{"formula": "As substituting for Si at the Σ3 (112)[1-10] symmetric tilt grain boundary in diamond-cubic Si", "case": "substituting for Si 2.2 Å from the boundary plane, charge 0, one solute atom per 1.45 nm²", "xc": "DFT (r2SCAN)", "remark": "not checked against measurements; a carrier is delocalized, so it depends on the cell's size", "segregation energy ΔE_seg from a bulk Si substitutional site (negative if bound) [eV]": -0.09}